DFT results

Ge(100)-(2×1):H with one H per dimer Ge atom, recoil ejection of Ge from the surface, kick along the outward normal to the Ge atom, which has 4 Ge-Ge bonds to the surface and lies 2.72 Å below the highest atom, 1.28 nm² cell at 0 K by PBEsol on r²SCAN geometries (remark: the same calculation in r2SCAN missed its lab check on differences between elements' cohesive energies) -> energy required to fully detach neutral Ge without re-optimisation of any atomic positions 7.64 eV
clean NiO(100) surface, recoil ejection of Ni from the surface, kick along the outward normal to the Ni atom, which has 5 Ni-O bonds to the surface and lies 0.01 Å below the highest atom, 1.38 nm² cell at 0 K by r²SCAN+rVV10 on r²SCAN geometries (remark: not checked against measurements) -> energy required to fully detach neutral Ni without re-optimisation of any atomic positions 8.30 eV
rearranged form of amorphous InGaZnO4 with OH, then modified (added HF: 3.4 per nm²), recoil ejection of ZnF from the surface, kick along the outward normal to the group ZnF as a whole with ligands that it shared with its neighbours, which has 3 Zn-O and 1 F-Zn bonds to the surface and whose Zn lies 1.29 Å below the highest atom, 1.16 nm² cell at 0 K by r²SCAN (remark: not checked against measurements; a learned potential made the glass) -> frozen-geometry removal energy E_rem of neutral ZnF 7.80 eV
reconstructed variant of OH-bearing amorphous Al2O3, recoil ejection of Al from the surface, kick along the outward normal to the Al atom, which has 4 Al-O bonds to the surface and lies 3.04 Å below the highest atom, 1.11 nm² cell at 0 K by r²SCAN+rVV10 on r²SCAN geometries (remark: not checked against measurements; a learned potential made the glass) -> energy required to fully detach neutral Al without re-optimisation of any atomic positions 17.01 eV
TiN(100) slab, bare before N was replaced by 2 O at 2.8 per nm², recoil ejection of O from the surface, kick along the outward normal to the O atom, which has 1 O-Ti bond to the surface and is outermost, 0.71 nm² cell at 0 K by PBEsol on r²SCAN geometries (remark: not checked against measurements) -> energy required to fully detach neutral O without re-optimisation of any atomic positions 8.03 eV
AlN(10-10), with one OH on each top Al and one H on each top N, recoil ejection of Al(OH) from the surface, kick along the outward normal to the group Al(OH) as a whole, which has 3 Al-N bonds to the surface and whose Al lies 2.16 Å below the highest atom, 0.93 nm² cell at 0 K by PBEsol on r²SCAN geometries (remark: not checked against measurements) -> frozen-geometry removal energy E_rem of neutral Al(OH) 9.64 eV
m-HfO2(-111) surface, modified from bare by replacing O with 2 Cl (0.8 nm⁻²), recoil ejection of HfCl from the surface, kick along the outward normal to the group HfCl as a whole with ligands that it shared with its neighbours, which has 5 Hf-O, 1 Hf-Cl and 1 Cl-Hf bonds to the surface and whose Hf lies 1.77 Å below the highest atom, 1.31 nm² cell at 0 K by PBEsol on r²SCAN geometries (remark: not checked against measurements) -> frozen-geometry removal energy E_rem of neutral HfCl 21.07 eV
α-cristobalite SiO2(101) with 4.9 ≡Si–OH per nm² and 1.2 added HCl per nm², recoil ejection of H2O from the surface, kick along the outward normal to the group H2O as a whole, which has 1 O-Si bond to the surface and whose O lies 1.40 Å below the highest atom, 1.63 nm² cell at 0 K by r²SCAN+rVV10 on r²SCAN geometries (remark: not checked against measurements) -> frozen-geometry removal energy E_rem of neutral H2O 6.33 eV
(110) face of silicon with F at a coverage of 0.8 nm⁻² substituting for H in an original termination of one H per outermost atom, recoil ejection of F from the surface, kick along the outward normal to the F atom, which has 1 F-Si bond to the surface and is outermost, 1.25 nm² cell at 0 K by r²SCAN (remark: this method missed its lab check on differences between elements' cohesive energies) -> energy required to fully detach neutral F without re-optimisation of any atomic positions 5.80 eV
initially bare Al(110), then modified (added O: 13.3 per nm²), recoil ejection of O from the surface, kick along the outward normal to the O atom, which has 2 O-Al bonds to the surface and is outermost, 0.90 nm² cell at 0 K by RPBE on r²SCAN geometries (remark: the same calculation in r2SCAN missed its lab check on differences between elements' cohesive energies) -> energy required to fully detach neutral O without re-optimisation of any atomic positions 8.41 eV
initially bare W(110), then modified (added F: 7.1 per nm²), recoil ejection of WF2 from the surface, kick along the outward normal to the group WF2 as a whole with ligands that it shared with its neighbours, which has 10 W-W and 3 F-W bonds to the surface and whose W lies 1.55 Å below the highest atom, 0.85 nm² cell at 0 K by PBEsol on r²SCAN geometries (remark: the same calculation in r2SCAN missed its lab check on differences between elements' cohesive energies) -> frozen-geometry removal energy E_rem of neutral WF2 13.46 eV
(2×1)-reconstructed Si0.5Ge0.5(100) surface with one H bonded to each dimer atom and 2.4 HCl per nm² added afterward, recoil ejection of GeH2 from the surface, kick along the outward normal to the group GeH2 as a whole, which has 2 Ge-Si bonds to the surface and whose Ge lies 3.18 Å below the highest atom, 1.22 nm² cell at 0 K by RPBE on r²SCAN geometries (remark: not checked against measurements) -> frozen-geometry removal energy E_rem of neutral GeH2 3.86 eV
rearranged form of fluorinated β-Ga2O3(010), with terminal F and bridging F, recoil ejection of F from the surface, kick 25° from the outward normal at a random open azimuth to the F atom, which has 1 F-Ga bond to the surface and is outermost, 1.37 nm² cell at 0 K by PBEsol on r²SCAN geometries (remark: not checked against measurements) -> energy required to fully detach neutral F without re-optimisation of any atomic positions 5.50 eV